According to SevenNet-0 (machine-learned potential), InGaAl2N4 [Pm] has an atomic volume of 12.2 Å^3/atom. According to DFT-PBEsol, Li2TaNbO6 [R3] (at 6 GPa) has a direction-averaged hole mass mh (harmonic mean) of 2.259 mₑ.